{"compound": "reaction Si(SiH3)F3⁺(g) → SiF3⁺(g) + SiH3(g)", "method": "ωB97M-V//ωB97X-D3(BJ)", "remark": "not checked against measurements", "fragmentation energy at 0 K [eV]": 2.00}
{"compound": "gas-phase dissociation Cu(OMe)2⁻ → Cu(OMe) + OCH3⁻", "method": "ωB97M-V//ωB97X-D3(BJ)", "remark": "not checked against measurements; the double hybrid and the other functionals disagree", "fragmentation energy at 0 K [eV]": 3.55}
{"compound": "the gas-phase dissociation WCl5(NH2)⁺ → WCl5⁺ + NH2", "method": "ωB97M-V//ωB97X-D3(BJ)", "remark": "not checked against measurements", "fragmentation energy at 0 K [eV]": 1.45}
{"compound": "the gas-phase dissociation FeH2(CO)4⁺ (rearranged) → FeH2(CO)3 + CO⁺", "method": "ωB97M-V//ωB97X-D3(BJ)", "remark": "not checked against measurements; a ground state's spin is unsure", "fragmentation energy at 0 K [eV]": 8.44}